Calculated properties

triclinic Li$_4$Bi$_2$O$_5$ in P$\bar{1}$; DFT (r2SCAN); ε$_{elec}$ from r2SCAN: 4.24